Relaxed structures from a DFT study of interstitial H near the interface of orthorhombic Hf0.5Zr0.5O2(100) on amorphous Al2O3

They can include metastable forms and reference structures, such as a clean host or a free molecule. Learned potentials proposed many of the starting structures, and made any amorphous part.

A periodic cell (Al108HHf50O362Zr50, charge -1), relaxed in HSE06:
571
Lattice="11.3553 11.343 0 -11.2586 11.343 0 0 0 24.4208" pbc="T T T"
O 2.391 5.826 0.02
O -4.213 15.358 0.015
O -7.685 8.171 0.116
O 3.601 8.181 0.103
O -3.73 8.644 0.089
O 7.552 8.689 0.112
O -6.816 10.772 0.086
O 4.477 10.785 0.093
O -5.041 12.948 0.087
O 6.24 12.942 0.104
O 7.161 15.302 0.062
O 1.377 3.381 0.172
O -2.664 6.091 0.159
O 1.422 14.73 0.176
O 4.754 15.834 0.233
O -2.601 17.467 0.187
O -1.224 10.055 0.38
O 10.079 10.077 0.396
O -6.61 15.789 0.437
O -0.18 6.444 0.528
O -9.491 10.989 0.524
O 1.8 10.986 0.517
O -2.254 13.546 0.516
O 9.009 13.515 0.482
O -0.105 17.808 0.513
Zr -4.89 11.121 0.935
Zr 6.411 11.108 0.941
Zr 4.15 6.361 1.032
Zr -2.426 4.246 1.136
Zr -9.339 12.986 1.139
Zr 1.96 12.97 1.129
Zr -2.425 15.599 1.117
Zr 4.197 17.722 1.054
Zr -0.198 8.303 1.204
Zr -0.158 19.652 1.23
Hf 1.09 5.058 1.434
Hf 3.242 9.722 1.45
Hf 1.115 16.405 1.42
Hf -3.734 7.2 1.494
Hf -8.056 9.731 1.46
Hf -1.387 11.957 1.541
Hf -5.699 14.37 1.492
Hf 5.589 14.388 1.47
Hf -3.724 18.546 1.496
Hf 9.918 11.96 1.557
O -7.474 13.127 1.83
O 3.821 13.178 1.812
O -3.147 10.948 1.949
O 8.154 10.965 1.968
O -0.658 4.029 2.081
O 1.528 8.604 2.075
O -0.637 15.419 2.081
O 1.588 19.951 2.071
O -5.37 6.18 2.23
O 5.911 6.202 2.272
O -1.845 7.922 2.418
O -1.802 19.27 2.429
O 0.422 1.141 2.495
O -6.218 10.216 2.459
O 5.082 10.219 2.459
O 0.46 12.493 2.48
O 2.844 16.989 2.52
O 2.81 5.647 2.56
O -3.935 14.759 2.571
O 7.357 14.757 2.566
O -7.447 8.001 2.733
O 3.847 8.017 2.739
O -5.185 12.545 2.722
O 6.098 12.566 2.712
O 1.638 3.396 2.792
O -2.929 5.666 2.793
O 1.66 14.755 2.794
O -2.906 17.022 2.798
O -0.754 10.3 2.873
O -0.705 21.641 2.878
O 0.389 6.398 3.108
O -4.202 8.544 3.093
O 7.101 8.557 3.097
O -8.654 10.93 3.13
O 2.643 10.958 3.109
O 0.431 17.763 3.099
O -1.86 13.104 3.217
O 9.448 13.12 3.214
O 4.93 15.303 3.218
O -6.352 15.26 3.276
Zr -2.511 9.655 3.695
Zr 8.793 9.653 3.702
Zr -6.911 11.979 3.721
Zr 4.39 11.976 3.718
Zr -0.154 2.891 3.779
Zr 2.119 7.424 3.786
Zr -0.127 14.241 3.766
Zr 2.162 18.774 3.782
Zr -4.709 5.13 3.856
Zr -4.671 16.476 3.866
Hf 3.084 4.09 4.122
Hf -1.416 6.37 4.073
Hf 5.328 8.646 4.08
Hf -5.973 8.65 4.08
Hf -10.5 10.895 4.103
Hf 0.803 10.898 4.097
Hf -3.692 13.189 4.084
Hf 7.609 13.186 4.076
Hf 3.118 15.43 4.111
Hf -1.38 17.713 4.064
O -3.563 11.117 4.635
O 7.74 11.12 4.636
O -8.067 13.361 4.641
O 3.244 13.371 4.632
O -1.283 4.341 4.671
O -5.846 6.618 4.703
O 5.46 6.622 4.729
O 0.96 8.865 4.655
O -1.243 15.685 4.675
O 1.009 20.204 4.655
O 0.159 1.283 5.129
O 2.421 5.832 5.144
O -2.08 8.106 5.085
O -6.603 10.389 5.117
O 4.7 10.39 5.111
O 0.209 12.631 5.12
O 2.47 17.174 5.121
O -2.035 19.447 5.089
O -4.307 14.882 5.201
O 6.993 14.881 5.183
O 1.325 3.549 5.414
O -3.2 5.832 5.378
O -7.739 8.124 5.381
O 3.565 8.126 5.388
O -0.912 10.373 5.45
O -5.438 12.64 5.384
O 5.865 12.64 5.38
O 1.371 14.895 5.414
O -3.154 17.177 5.387
O -0.866 21.711 5.451
O -0.17 6.578 5.814
O -4.667 8.862 5.795
O 6.639 8.866 5.799
O -9.204 11.093 5.837
O 2.106 11.098 5.829
O -2.4 13.379 5.832
O 8.903 13.378 5.827
O 4.402 15.647 5.841
O -0.123 17.92 5.809
O -6.909 15.647 5.864
Zr -2.551 4.085 6.408
Zr 4.233 6.368 6.416
Zr -0.289 8.632 6.4
Zr -4.789 10.899 6.387
Zr 6.517 10.899 6.386
Zr -9.297 13.13 6.405
Zr 2.005 13.133 6.399
Zr -2.507 15.432 6.415
Zr 4.283 17.708 6.402
Zr -0.244 19.971 6.402
Hf 0.972 5.147 6.726
Hf -3.534 7.424 6.708
Hf -8.04 9.697 6.74
Hf 3.264 9.7 6.739
Hf -1.271 11.961 6.724
Hf 10.035 11.96 6.724
Hf 5.547 14.22 6.742
Hf 1.015 16.491 6.722
Hf -3.491 18.768 6.713
Hf -5.756 14.219 6.75
O -0.721 3.995 7.311
O -5.222 6.272 7.255
O 6.085 6.272 7.271
O 1.539 8.601 7.308
O -2.987 10.834 7.32
O 8.318 10.836 7.321
O -7.47 13.068 7.312
O 3.833 13.073 7.31
O -0.674 15.341 7.314
O 1.588 19.94 7.305
O 0.462 1.116 7.734
O 2.738 5.671 7.723
O 0.51 12.462 7.73
O 2.783 17.018 7.704
O -1.776 7.959 7.761
O -6.25 10.209 7.795
O 5.053 10.212 7.793
O -3.988 14.76 7.771
O 7.315 14.761 7.754
O -1.73 19.301 7.763
O -2.85 5.677 7.986
O -7.402 7.96 8.004
O 3.902 7.962 8.009
O -0.657 10.208 8.041
O -5.11 12.5 8.047
O 6.194 12.502 8.044
O -2.804 17.02 7.995
O -0.609 21.549 8.041
O 1.617 3.395 8.06
O 1.664 14.739 8.06
O -4.129 8.525 8.45
O 0.391 6.305 8.452
O 7.177 8.529 8.453
O -8.606 10.815 8.5
O 2.699 10.821 8.499
O -1.843 13.119 8.488
O 9.464 13.121 8.483
O -6.345 15.329 8.5
O 4.959 15.335 8.489
O 0.438 17.647 8.453
Zr -0.189 2.866 9.049
Zr -4.67 5.162 9.007
Zr 2.13 7.387 9.012
Zr -6.862 11.925 9.048
Zr 4.444 11.927 9.046
Zr -0.142 14.211 9.049
Zr -4.624 16.504 9.018
Zr 2.18 18.728 9.006
Zr -2.454 9.716 9.081
Zr 8.854 9.714 9.081
Hf -10.471 10.815 9.298
Hf 0.835 10.817 9.298
Hf 3.109 4.008 9.37
Hf -1.414 6.395 9.35
Hf -5.911 8.577 9.403
Hf 5.395 8.578 9.406
Hf -3.642 13.196 9.423
Hf 7.665 13.195 9.416
Hf 3.159 15.347 9.366
Hf -1.365 17.735 9.355
O -5.915 6.539 9.83
O 5.389 6.54 9.837
O 0.953 8.816 9.929
O -8.044 13.315 9.949
O 1.002 20.155 9.928
O -1.216 4.373 10.001
O -3.575 11.175 9.984
O 7.732 11.175 9.983
O 3.263 13.315 9.953
O -1.171 15.713 10.007
O 2.461 5.737 10.246
O 2.517 17.078 10.236
O 0.213 1.194 10.301
O 0.261 12.539 10.299
O 7.1 14.939 10.334
O -1.994 8.121 10.414
O -4.223 14.935 10.356
O -1.947 19.461 10.418
O -3.227 5.89 10.542
O -6.55 10.334 10.51
O 4.758 10.336 10.508
O -0.986 10.437 10.636
O 10.322 10.435 10.635
O -3.181 17.229 10.552
O 1.322 3.482 10.723
O -7.767 8.062 10.664
O 3.539 8.065 10.668
O -5.506 12.691 10.725
O 5.801 12.695 10.723
O 1.368 14.826 10.725
O -4.511 8.902 11.005
O 6.796 8.902 11.008
O -0.172 6.62 11.176
O -9.18 10.929 11.196
O 2.126 10.931 11.196
O -2.356 13.372 11.17
O 8.956 13.372 11.162
O -6.885 15.586 11.236
O 4.425 15.581 11.235
O -0.126 17.959 11.181
Zr -9.374 12.904 11.531
Zr 1.927 12.904 11.531
Zr -2.674 4.162 11.649
Zr 4.108 6.282 11.643
Zr 4.157 17.622 11.636
Zr -0.189 20.1 11.65
Zr -0.237 8.76 11.651
Zr -4.784 10.862 11.704
Zr 6.525 10.863 11.701
Zr -2.629 15.506 11.661
Hf 0.806 5.061 11.886
Hf 0.848 16.397 11.894
Hf -3.424 7.42 11.958
Hf -3.376 18.763 11.966
Hf -7.91 9.539 12.115
Hf 3.397 9.543 12.119
Hf -1.246 11.957 12.178
Hf 10.067 11.96 12.174
Hf -5.924 14.079 12.225
Hf 5.37 14.07 12.233
O -5.399 6.847 12.338
O 5.909 6.848 12.344
O -0.848 4.133 12.655
O 2.355 5.938 12.731
O -2.861 10.685 12.713
O 8.448 10.691 12.714
O -0.807 15.473 12.665
O 2.404 17.277 12.726
O 1.511 8.544 12.791
O -7.838 13.331 12.765
O 3.456 13.324 12.776
O 1.559 19.882 12.792
O 0.393 1.65 12.927
O 0.435 12.993 12.928
O -4.153 14.727 12.974
O 7.149 14.721 12.956
O -2.992 5.708 13.091
O -1.627 8.089 13.124
O -0.181 10.359 13.111
O -2.943 17.055 13.106
O -1.576 19.434 13.129
O -0.131 21.701 13.11
O -6.098 9.792 13.182
O 5.209 9.795 13.182
O -5.149 12.256 13.218
O 6.149 12.251 13.214
O -7.487 7.706 13.431
O 3.82 7.711 13.434
O -3.914 8.256 13.829
O 7.393 8.267 13.829
O -1.872 1.98 13.901
Al -0.335 2.991 13.943
O 1.372 3.88 13.916
Al -5.675 7.805 13.888
Al 5.633 7.811 13.892
O -8.431 10.439 13.903
O 2.875 10.445 13.905
O -1.828 13.319 13.915
O 1.41 15.229 13.908
Al -0.292 14.329 13.952
Al 2.162 18.506 14.049
Al 2.113 7.17 14.052
Al -2.633 9.51 14.081
Al 8.679 9.514 14.081
O 4.454 15.142 14.149
O -6.846 15.153 14.147
Al 2.894 2.909 14.193
Al 1.204 9.92 14.199
Al 2.927 14.253 14.199
Al 1.254 21.255 14.195
Al -3.336 14.075 14.373
Al 7.97 14.07 14.355
O 0.314 6.383 14.467
O 0.359 17.721 14.472
Al -3.624 5.746 14.739
Al -1.128 7.362 14.737
Al -1.08 18.706 14.742
O -5.377 6.082 14.79
O 5.933 6.087 14.795
Al -4.856 11.678 14.849
Al 6.448 11.669 14.843
Al -3.572 17.088 14.758
Al -7.087 9.945 15.008
Al 4.213 9.948 15.015
Al 4.472 5.187 15.207
Al 4.521 16.521 15.206
O 2.757 5.829 15.348
O 1.586 8.434 15.291
O -3.529 10.552 15.265
O 7.782 10.552 15.268
O 2.806 17.164 15.35
O 1.638 19.768 15.29
O -3.21 4.144 15.4
Al 0.971 4.977 15.402
O -1.271 9.059 15.392
O -3.156 15.486 15.427
Al 1.014 16.314 15.408
O -1.217 20.405 15.399
O -6.029 8.524 15.49
O 5.278 8.532 15.491
O -4.26 13.16 15.506
O 7.055 13.15 15.488
O -8.904 13.431 15.547
O -0.498 3.882 15.582
O -10.524 10.97 15.636
O 0.771 10.984 15.636
O 2.354 13.465 15.56
O -0.45 15.214 15.597
O -2.386 6.604 15.726
O -2.339 17.958 15.735
O -6.239 11.317 15.81
O 5.063 11.324 15.808
O -8.06 9.928 16.528
O 3.24 9.934 16.532
Al -9.583 12.231 16.506
Al 1.677 12.261 16.52
Al -1.938 3.999 16.643
Al -0.299 9.973 16.583
Al -0.236 21.308 16.591
Al -1.883 15.323 16.675
O 4.44 4.91 16.961
Al -5.184 8.145 16.998
Al 6.126 8.159 16.999
Al 2.205 8.645 16.957
Al -3.103 10.305 16.962
Al 8.216 10.31 16.963
O 4.491 16.245 16.958
Al 2.262 19.979 16.952
O 1.168 5.238 17.221
Al -3.935 13.342 17.205
Al 7.382 13.336 17.183
O 1.219 16.583 17.226
O -2.221 2.333 17.251
O -3.451 8.627 17.324
O 7.86 8.638 17.332
O -2.186 13.667 17.306
O -4.657 6.462 17.43
O -1.503 10.9 17.437
O 9.82 10.908 17.442
O -4.61 17.814 17.425
Al 2.917 5.668 17.504
Al -6.96 10.988 17.498
Al 4.329 11.008 17.496
Al 2.97 17.008 17.493
O 0.481 1.372 17.738
Al -2.751 6.878 17.677
Al -2.702 18.233 17.691
O 3.076 7.388 17.784
O 0.705 9.177 17.804
O -3.97 11.641 17.753
O 7.365 11.648 17.761
O 2.822 11.988 17.849
O 0.491 12.723 17.771
O 3.147 18.727 17.776
O 0.771 20.513 17.812
O -5.954 9.414 17.931
O 5.345 9.424 17.928
O -8.463 11.964 17.858
O -4.817 14.582 17.911
O 6.5 14.579 17.867
Al -5.324 16.223 17.919
Al 5.989 16.207 17.913
O -2.325 5.076 17.979
O -2.267 16.43 17.991
Al -1.185 1.215 18.172
O -0.982 7.147 18.245
Al -1.174 12.522 18.259
O -0.924 18.504 18.26
Al 0.209 5.851 18.594
Al 0.263 17.205 18.597
O -6.201 11.616 19.019
O 5.104 11.664 18.988
Al -9.621 12.409 19.172
Al 1.683 12.438 19.179
O 3.078 5.346 19.316
Al 0.024 8.345 19.293
O 3.159 16.691 19.311
Al 0.095 19.685 19.316
O 1.187 7.011 19.486
Al 6.926 11.449 19.469
Al -4.361 11.451 19.472
O 1.27 18.348 19.484
Al -6.296 9.227 19.621
Al 4.978 9.216 19.609
O 1.652 2.817 19.726
O -0.46 4.703 19.747
O -3.307 6.791 19.728
O -5.411 16.313 19.68
O 5.913 16.285 19.678
O -3.276 18.17 19.707
O -1.139 2.082 19.752
Al 3.02 7.265 19.786
O -8.076 9.198 19.849
O 3.201 9.229 19.807
O -1.082 13.478 19.795
O 1.714 14.194 19.753
O -0.407 16.081 19.769
Al 3.113 18.59 19.771
O -6.299 7.485 19.875
O 4.968 7.485 19.898
Al -2.263 5.124 19.952
O -10.786 11.172 19.981
O 0.519 11.209 19.99
O -2.472 11.534 19.992
Al -2.22 16.493 19.96
O -1.497 8.909 20.109
O 8.774 11.491 20.079
O -1.421 20.247 20.149
Al 3.02 3.865 20.241
O -3.19 3.691 20.318
Al -4.983 6.461 20.349
O -6.831 14.168 20.278
O 4.489 14.187 20.343
O -3.159 15.063 20.32
Al 3.09 15.227 20.257
Al 0.064 3.172 20.401
Al 6.309 6.483 20.367
O -4.879 10.022 20.375
O 6.38 10.021 20.352
Al -6.831 12.419 20.442
Al 4.493 12.429 20.443
O -4.457 12.981 20.354
O 6.832 12.983 20.351
Al 0.123 14.554 20.422
Al -5.012 14.732 20.441
O -8.507 11.877 20.513
O 2.809 11.898 20.503
Al 6.317 14.729 20.491
Al -2.677 13.34 20.649
Al 8.624 13.299 20.638
Al 2.048 10.251 20.744
Al -1.057 10.577 20.666
Al 10.232 10.596 20.672
Al -9.251 10.23 20.755
O 0.787 8.972 20.963
O 0.882 20.273 20.982
Al -2.352 7.68 21.157
Al -2.368 19.052 21.154
O -1.903 17.356 21.545
O -1.936 5.968 21.553
O 2.907 7.298 21.761
O 3.099 18.507 21.811
O 2.426 4.23 21.903
O 2.54 15.637 21.945
O -3.531 8.682 22.037
O 7.759 8.784 22.043
O -6.271 11.646 21.968
O 5.055 11.646 21.964
O 0.168 2.702 22.107
O -4.871 6.246 22.084
Al -5.003 10.306 22.123
Al 6.336 10.289 22.11
O 0.241 14.105 22.13
O -4.67 17.666 22.079
O -5.113 14.875 22.247
O 6.277 14.865 22.299
Al 0.382 8.034 22.397
O -8.514 10.083 22.422
O 2.787 10.116 22.408
O -1.057 10.577 22.416
O 10.3 10.567 22.425
O -2.575 13.435 22.423
O 8.761 13.395 22.406
Al 0.309 19.462 22.419
O 0.57 6.285 22.489
O 0.521 17.708 22.454
O -5.993 8.88 22.56
O 5.309 8.891 22.572
Al 2.311 5.863 22.672
Al 2.175 17.249 22.655
H 4.299 5.591 22.774
Al -7.698 8.544 22.808
Al 3.598 8.572 22.801
Al 1.733 2.953 22.915
O -1.368 7.958 22.853
Al 1.815 14.321 22.925
O -1.401 19.331 22.909
Al -4.687 7.77 23.111
Al 6.623 7.79 23.13
Al -7.632 11.479 23.113
Al 3.693 11.494 23.102
Al -1.177 5.975 23.279
Al -4.051 13.919 23.35
Al -5.44 16.377 23.318
Al -1.204 17.351 23.29
Al -1.145 2.446 23.419
Al -2.445 9.56 23.39
Al 8.847 9.595 23.42
O -3.895 10.838 23.407
O 7.414 10.886 23.418
O -8.554 12.932 23.395
O 2.77 12.948 23.393
Al -1.105 13.814 23.431
Al 7.333 13.833 23.41
Al 6.112 16.326 23.418
O -1.263 4.202 23.779
O 0.822 8.934 23.82
Al 0.229 10.662 23.806
O -1.235 15.576 23.769
O 0.854 20.284 23.842
Al 0.29 22.02 23.836
O -0.177 1.09 24.247
O -0.136 12.423 24.218
O -5.38 6.684 24.335
O 5.95 6.708 24.374
O 2.479 17.163 24.38
